Ga7NP3As3 [R3m, #160] was studied in MS0 (remark: doubtful: it includes the strain energy of another functional's geometry), where its formation energy equals -0.28 eV per atom.
Within r²SCAN+SOC, ordered ZrCuAgIn0.5Al0.5 [P-4m2, #115] is found to have a formation energy of -0.21 eV per atom.
Within r²SCAN+SOC, AgInCu [P2_1/m, #11] is found to have a formation energy of 0.03 eV per atom.
ordered In0.5Ga0.5BAs2 [Amm2, #38] was studied in r²SCAN+SOC, where its formation energy equals 0.02 eV per atom.
Within PET-MAD-S 1.6 (machine-learned potential), ordered In0.25Ga0.25Al0.5N [R3m, #160] is found to have a formation energy of -0.93 eV per atom.
Within PBEsol, Heusler AlCu2Ti is found to have a formation energy of -0.33 eV per atom.
Ga2Zn2ScSr [P-3m1, #164] was studied in PBEsol, where its formation energy equals -0.50 eV per atom.
Within HSE06, HfHgF6 [R-3, #148] is found to have a formation energy of -3.04 eV per atom.
Within r2SCAN, HfTaGa [Fmmm] is found to have a formation energy of -0.42 eV per atom.
Within vdW-DF-cx, Be2SnSiAs4 [I-4] is found to have a formation energy of -0.18 eV per atom.
Within r²SCAN+D3(BJ)-ATM, BeMg2S3 [Cc, #9] is found to have a formation energy of -1.52 eV per atom.
VIr2Rh [P4/mmm] was studied in LDA, where its formation energy equals -0.47 eV per atom.
Sc2Mn2NiRh3 [Fmmm] was studied in SevenNet-0 (machine-learned potential), where its formation energy equals -0.56 eV per atom.
Heusler TiCo2Mn was studied in RPA@PBEsol (remark: doubtful: it includes the strain energy of another functional's geometry), where its formation energy equals -0.28 eV per atom.
HfSc2SrO6 [R-3, #148] was studied in MACE-MPA-0 (machine-learned potential), where its formation energy equals -3.56 eV per atom.
ordered BiTa0.5Nb0.5O4 [C2, #5] was studied in r2SCAN, where its formation energy equals -2.33 eV per atom.
TiAu2Cs2S4 [C222, #21] was studied in r2SCAN, where its formation energy equals -1.11 eV per atom.
Within AM05, Ag2BaP4 [Fddd, #70] (remark: doubtful: it includes the strain energy of another functional's geometry) is found to have a formation energy of -0.29 eV per atom.
Within PBEsol+D3(BJ), BaHgBiH [P4/nmm] (remark: doubtful: it includes the strain energy of another functional's geometry) is found to have a formation energy of -0.53 eV per atom.
Within r2SCAN, ZnGa4As4S [R3m] is found to have a formation energy of -0.54 eV per atom.
In2Ni4YLa [P-6m2, #187] was studied in PBEsol, where its formation energy equals -0.38 eV per atom.
Within N12, Si10GeC [Cm, #8] is found to have a formation energy of 0.14 eV per atom.
Zn5Si [P-62m] was studied in PET-OMat-S (machine-learned potential), where its formation energy equals 0.14 eV per atom.
Within mBEEF, Zr4AsO2S [P-6m2, #187] (remark: doubtful: it includes the strain energy of another functional's geometry) is found to have a formation energy of -1.82 eV per atom.